Simulation summary

[HSE06 hybrid DFT] monoclinic strontium yttrium gold selenide SrYAuSe3(010) surface (P21/m), 6.1 Å thick layer: valence band maximum below the vacuum level = 4.9 eV
[DFT (PBEsol)] monoclinic lanthanum gold sulfide LaAuS2(010) surface (C2/m), 4.6 Å thick layer: valence band maximum below the vacuum level = 5.6 eV
[HSE06 hybrid DFT] monoclinic copper cadmium aluminum telluride CuCdAlTe3(010) surface (Cm), 4.3 Å thick layer: valence band maximum below the vacuum level = 5.6 eV
[SCAN+rVV10] monoclinic SrGeV2O8(100) surface (C2/m), 8.4 Å thick layer: valence band maximum below the vacuum level = 6.8 eV
[r2SCAN+D3(BJ)-ATM] Rb4IrO4 (I4/m), (100) surface, 4.1 Å film (remark: not the ground state): valence band maximum below the vacuum level = 1.3 eV
[r2SCAN+rVV10] tetragonal Sr3BeN2O(110) surface (P4/mmm), 10.6 Å thick layer: valence band maximum below the vacuum level = 2.9 eV
[r2SCAN meta-GGA] Bi3InSb2Te9, ultrathin sheet (remark: doubtful): valence band maximum below the vacuum level = 5.3 eV
[r2SCAN meta-GGA] Si2CGe (Fmm2), (100) surface, 3.5 Å film: valence band maximum below the vacuum level = 4.8 eV